UPtGa (P$\bar{6}$2m)
functional: r2SCAN
absolute local spin moment on U including SOC: 2.01 μ_B

Sb$_{3}$PoO$_{9}$ (Cmcm)
functional: r2SCAN
absolute local spin moment on Po including SOC: 0.16 μ_B

AmSn$_{3}$I$_{8}$ (P3m1)
functional: r2SCAN+rVV10
absolute local spin moment on Am including SOC: 6.51 μ_B
spin contribution to the total magnetic moment with SOC: 6.85 μB per formula unit

NiIr2Ga3 (P-3m1)
functional: r2SCAN
absolute local spin moment on Ni including SOC: 0.36 μ_B

WFeNi$_{14}$ (P4/mmm)
functional: r2SCAN
absolute local spin moment on Fe including SOC: 3.29 μ_B
spin contribution to the total magnetic moment with SOC: 10.68 μB per formula unit

NiH$_{4}$I$_{2}$O$_{10}$·6H$_{2}$O (P2$_{1}$/c)
functional: r2SCAN+rVV10
absolute local spin moment on Ni including SOC: 1.70 μ_B
spin contribution to the total magnetic moment with SOC: 2.00 μB per formula unit

WFeCo (Imma)
functional: r2SCAN
absolute local spin moment on Fe including SOC: 2.53 μ_B
absolute local spin moment on Co including SOC: 1.67 μ_B
spin contribution to the total magnetic moment with SOC: 4.04 μB per formula unit

Na$_{2}$NpI$_{6}$ (R$\bar{3}$)
functional: r2SCAN+rVV10
absolute local spin moment on Np including SOC: 3.00 μ_B

TlCdMnCl5 (C2/c)
functional: r2SCAN+U+rVV10
absolute local spin moment on Mn including SOC: 4.33 μ_B

LiBiMnBr6 (P-31c)
functional: r2SCAN+U+rVV10
absolute local spin moment on Mn including SOC: 4.56 μ_B

MnCoPtGa (F$\bar{4}$3m)
functional: r2SCAN
absolute local spin moment on Mn including SOC: 3.61 μ_B
absolute local spin moment on Co including SOC: 1.52 μ_B
absolute local spin moment on Pt including SOC: 0.22 μ_B
spin contribution to the total magnetic moment with SOC: 5.13 μB per formula unit

Fe$_{2}$Pt$_{9}$In (P4/mmm)
functional: r2SCAN
absolute local spin moment on Fe including SOC: 3.60 μ_B

CsPbRuBr$_{6}$ (C2)
functional: r2SCAN+rVV10
absolute local spin moment on Ru including SOC: 0.72 μ_B
spin contribution to the total magnetic moment with SOC: 0.99 μB per formula unit

TiTaMn$_{2}$ (P4/mmm)
functional: r2SCAN
absolute local spin moment on Ti including SOC: 0.38 μ_B
absolute local spin moment on Ta including SOC: 0.22 μ_B
absolute local spin moment on Mn including SOC: 0.75 μ_B
spin contribution to the total magnetic moment with SOC: 0.62 μB per formula unit

Bi$_{12}$NiO$_{20}$ (C2)
functional: r2SCAN+U
absolute local spin moment on Ni including SOC: 1.92 μ_B
spin contribution to the total magnetic moment with SOC: 3.99 μB per formula unit

Cs$_{3}$Np$_{3}$ZrSe$_{8}$ (R$\bar{3}$m)
functional: r2SCAN+rVV10
absolute local spin moment on Np including SOC: 3.57 μ_B
spin contribution to the total magnetic moment with SOC: 11.63 μB per formula unit

MgPu$_{2}$O$_{8}$ (C2/m)
functional: r2SCAN
absolute local spin moment on Pu including SOC: 0.88 μ_B

TaWO$_{5}$ (C2/c)
functional: r2SCAN+U
absolute local spin moment on W including SOC: 0.40 μ_B

Cs$_{2}$Pd$_{4}$U$_{6}$S$_{17}$ (P4/mnc)
functional: r2SCAN
absolute local spin moment on U including SOC: 1.74 μ_B
spin contribution to the total magnetic moment with SOC: 11.32 μB per formula unit

orthorhombic ScTaNi2Pt4 (Pmm2, #25)
functional: r2SCAN
absolute local spin moment on Ni including SOC: 0.49 μ_B

orthorhombic Sr3CoTaO7 (Fmm2, #42)
functional: r2SCAN+U
absolute local spin moment on Co including SOC: 2.91 μ_B

Ti$_{5}$TaSb$_{2}$ (P$\bar{4}$m2)
functional: r2SCAN
absolute local spin moment on Ti including SOC: 0.62 μ_B
spin contribution to the total magnetic moment with SOC: 4.40 μB per formula unit

NbFe2Ir (P4/mmm)
functional: r2SCAN
absolute local spin moment on Fe including SOC: 2.46 μ_B

LiCuPu$_{2}$O$_{8}$ (Cmmm)
functional: r2SCAN+U
absolute local spin moment on Cu including SOC: 0.62 μ_B
absolute local spin moment on Pu including SOC: 1.42 μ_B
absolute local spin moment on O including SOC: 0.10 μ_B